| Crystal | Symmetry | Case | Theory | Result | measured |
|---|---|---|---|---|---|
| CaCdSn2 | P4/mmm, #123 | +1.2% (001) biaxial strain | GGA-PBE | softest optical mode frequency at q = 0 (negative if unstable) 41.46 cm-1 | - |
| InScO3 | R3m, #160 | - | GGA-PBEsol | softest optical mode frequency at q = 0 (negative if unstable) 108.9 cm-1; direction-averaged optical dielectric constant 4.705; static refractive index n(0) averaged over directions 2.169; birefringence Δn (ne − no) -0.039 | - |
| CdZnSSe | P3m1 | - | LDA | softest optical mode frequency at q = 0 (negative if unstable) 44.07 cm-1 | - |
| Zn3HgS2Se2 | Pmm2, #25 | - | PET-OMat-S (machine-learned potential) | softest optical mode frequency at q = 0 (negative if unstable) 33.40 cm-1 | - |
| tetragonal BaTiO3 | - | - | GGA-PBEsol | softest optical mode frequency at q = 0 (negative if unstable) -118.0 cm-1; direction-averaged optical dielectric constant 6.206; static refractive index n(0) averaged over directions 2.491 | electronic permittivity 5.8 (from n squared), refractive index 2.4 (average index) |
| TiHfCN | P4/mmm | - | GGA-PBEsol | softest optical mode frequency at q = 0 (negative if unstable) 225.7 cm-1 | - |
| L21 TiAlRu2 | - | - | MACE-MPA-0 (machine-learned potential) | softest optical mode frequency at q = 0 (negative if unstable) 199.6 cm-1 | - |
| zinc blende GeC | - | -1% (001) biaxial strain | GGA-PBEsol | softest optical mode frequency at q = 0 (negative if unstable) 669.3 cm-1; direction-averaged optical dielectric constant 7.872; static refractive index n(0) averaged over directions 2.806; birefringence Δn (ne − no) 0.027 | - |
| InTe | - | atomically thin sheet, constrained to the InSe lattice | GGA-PBE | softest optical mode frequency at q = 0 (negative if unstable) 29.60 cm-1 | - |
| Pt2Si | I4/mmm | +2.4% uniaxial strain along [100] | CHGNet 0.3.0 (machine-learned potential) | softest optical mode frequency at q = 0 (negative if unstable) 68.53 cm-1 | - |
| WFeB8 | C2/m | - | PET-OMat-S (machine-learned potential) | softest optical mode frequency at q = 0 (negative if unstable) 181.7 cm-1 | - |
| HgZnO2 | R3m, #160 | - | LDA | softest optical mode frequency at q = 0 (negative if unstable) 26.34 cm-1 | - |
| BiSbTe3 | - | atomically thin sheet, strained +1% along both in-plane axes | MACE-MPA-0+D3(BJ) (machine-learned potential) | softest optical mode frequency at q = 0 (negative if unstable) 43.72 cm-1 | - |
| Cu5ClBr4 | I4/mmm, #139 | - | PBEsol+D3 | softest optical mode frequency at q = 0 (negative if unstable) -34.94 cm-1 | - |
| Zr3Ag | Pm-3m, #221 | -0.5% (001) biaxial strain | EAM (force field) | softest optical mode frequency at q = 0 (negative if unstable) 118.9 cm-1 | - |
| HfZr3Si2Ge2 | Pm, #6 | - | PET-MAD-S 1.6 (machine-learned potential) | softest optical mode frequency at q = 0 (negative if unstable) 100.7 cm-1 | - |
| wurtzite GaAs | P63mc, #186 | - | GGA-PBEsol | softest optical mode frequency at q = 0 (negative if unstable) 53.85 cm-1 | - |
| HfTiV2O8 | Pm, #6 | - | PET-OMat-S (machine-learned potential) | softest optical mode frequency at q = 0 (negative if unstable) 22.93 cm-1 | - |
| ScInN2 | R-3m, #166 | +3% (10-10) biaxial strain | PET-OMAD-S+D3(BJ) (machine-learned potential) | softest optical mode frequency at q = 0 (negative if unstable) 112.2 cm-1 | - |
| AgCu2Al | Fm-3m | - | EAM (force field) | softest optical mode frequency at q = 0 (negative if unstable) 143.4 cm-1 | - |
| Pb3MgSnS5 | I4mm, #107 | - | PET-OMAD-S (machine-learned potential) | softest optical mode frequency at q = 0 (negative if unstable) -91.68 cm-1 | - |
| LaIn2BO6 | R32, #155 | - | MACE-MPA-0 (machine-learned potential) | softest optical mode frequency at q = 0 (negative if unstable) -75.84 cm-1 | - |
| PbSi2S | Cm, #8 | - | LDA | softest optical mode frequency at q = 0 (negative if unstable) 29.58 cm-1 | - |
| antiperovskite Sc3SnC | - | - | PET-OMat-S (machine-learned potential) | softest optical mode frequency at q = 0 (negative if unstable) 141.8 cm-1 | - |
| ScCl3 | R-3, #148 | - | LDA | softest optical mode frequency at q = 0 (negative if unstable) 87.84 cm-1 | - |
| InAlSb2 | R3m, #160 | - | MACE-MPA-0 (machine-learned potential) | softest optical mode frequency at q = 0 (negative if unstable) 40.49 cm-1 | - |
| NiAs-type CrSb | P63/mmc, #194 | - | GGA-PBEsol | softest optical mode frequency at q = 0 (negative if unstable) 140.9 cm-1 | - |
| 1T-HfSe2 | P-3m1 | - | LDA | softest optical mode frequency at q = 0 (negative if unstable) 97.66 cm-1 | - |
| In2PAs | P-4m2 | +2.25% biaxial strain in the (001) plane, other dimensions held | GGA-PBEsol | softest optical mode frequency at q = 0 (negative if unstable) 60.49 cm-1 | - |
| Ti4C3Si MAX phase | - | - | GGA-PBEsol | softest optical mode frequency at q = 0 (negative if unstable) 76.59 cm-1 | - |
| Li6O2ClBr | P4/mmm, #123 | -1% (001) biaxial strain | MACE-MPA-0 (machine-learned potential) | softest optical mode frequency at q = 0 (negative if unstable) 105.8 cm-1 | - |
| FeS2 | Pnnm, #58 | constrained to the FeSe2 lattice | PET-OMat-S (machine-learned potential) | softest optical mode frequency at q = 0 (negative if unstable) 143.8 cm-1 | - |